Computed values

Crystal & Space group & Case & Method & Remark & Result \\
\hline
GeSi$_{4}$C & #156 & neutral Si monovacancy (VSi) (site 4 of 4), supercell of 24 atoms & r2SCAN+rVV10 & doubtful & electronic DOS in a window of about ±0.4 eV centered on the Fermi energy 0.201 states/eV per atom \\
Zr$_{2}$Nb$_{3}$SiCN$_{3}$ & #8 & neutral Nb monovacancy (VNb) (6-fold site), supercell of 30 atoms & GGA-PBE & - & electronic DOS in a window of about ±0.4 eV centered on the Fermi energy 0.377 states/eV per atom \\
Ca$_{2}$SnGe$_{2}$ & #127 & neutral antisite Sn on the Ca sublattice (SnCa), supercell of 30 atoms & r²SCAN & - & electronic DOS in a window of about ±0.4 eV centered on the Fermi energy 0.381 states/eV per atom \\
simple cubic Ge & #221 & - & DFT-LDA & - & electronic DOS in a window of about ±0.4 eV centered on the Fermi energy 0.451 states/eV per atom \\
Al3Ag & Pm-3m & neutral Ag vacancy, 32-atom cell & GGA-PBE & doubtful & electronic DOS in a window of about ±0.4 eV centered on the Fermi energy 0.391 states/eV per atom \\
Pd$_{4}$Se$_{3}$S$_{5}$ & #146 & - & GGA-PBEsol & - & electronic DOS in a window of about ±0.4 eV centered on the Fermi energy 0.549 states/eV per atom \\
Pt$_{3}$Zn$_{3}$Ge$_{2}$ & #6 & Al dopant on a Zn site (AlZn) (next to 5 Pt and 1 Zn), 1 in every 12 substituted & GGA-PBE & - & electronic DOS in a window of about ±0.4 eV centered on the Fermi energy 0.324 states/eV per atom \\
In$_{6}$Te$_{7}$Se & #160 & pair in the far arrangement & optB88-vdW & doubtful & electronic DOS in a window of about ±0.4 eV centered on the Fermi energy 0.259 states/eV per atom \\
CoNi2Si6 & P-3m1 & neutral Ni vacancy, 36-atom cell & GGA-PBE & - & electronic DOS in a window of about ±0.4 eV centered on the Fermi energy 0.254 states/eV per atom \\
Ti$_{2}$CN & #166 & - & vdW-DF-cx & - & electronic DOS in a window of about ±0.4 eV centered on the Fermi energy 0.308 states/eV per atom \\
ZrTiSi2 & P21/m & Zn substituting for Si (next to 2 Si, 4 Ti and 3 Zr), under +1% of biaxial strain in the (100) plane (on the ordered crystal's own axes), 25% Zn & DFT-LDA & - & electronic DOS in a window of about ±0.4 eV centered on the Fermi energy 0.599 states/eV per atom \\
Mo$_{3}$Al$_{8}$ & #12 & neutral Mo monovacancy (VMo) (11-fold site), supercell of 33 atoms & r2SCAN+D3(BJ)-ATM & - & electronic DOS in a window of about ±0.4 eV centered on the Fermi energy 0.249 states/eV per atom \\
MoVS$_{2}$Se$_{2}$ & #187 & neutral vanadium monovacancy (v$_{\mathrm{V}}$), supercell of 24 atoms & DFT-LDA & - & electronic DOS in a window of about ±0.4 eV centered on the Fermi energy 0.456 states/eV per atom; total magnetization of the cell 0.000 μ_B; maximum atom-resolved spin moment 0.000 μ_B \\
TiMoCS & P-6m2 & - & GGA-PBE & - & electronic DOS in a window of about ±0.4 eV centered on the Fermi energy 0.497 states/eV per atom \\
Ge$_{3}$Si$_{3}$C$_{2}$ & #156 & Sb dopant on a Ge site (SbGe) (next to 1 Ge and 3 Si), 1 in every 12 substituted & GFN1-xTB (tight binding) & - & electronic DOS in a window of about ±0.4 eV centered on the Fermi energy 0.260 states/eV per atom \\
Ni$_{3}$Pt$_{5}$GeSi$_{3}$ & #6 & - & revTPSS & - & electronic DOS in a window of about ±0.4 eV centered on the Fermi energy 0.283 states/eV per atom \\